[rev-vdW-DF2] elementary step Mo(acac)* + H* → Mo* + Hacac* on the Mo(111) surface, Hacac: acetylacetone (enol), acac: acetylacetonate (remark: the saddle is only one stage's, and another may be higher; DFT didn't follow the whole path): Mo-C distance in the transition state (breaking bond) = 2.30 Å, O-H distance in the transition state (forming bond) = 1.35 Å, magnitude of the transition state's imaginary frequency (rigid slab) = 1352 cm-1, net Bader charge on the adsorbate in the transition state = -1.25 e, zero-point correction to the forward barrier = -0.08 eV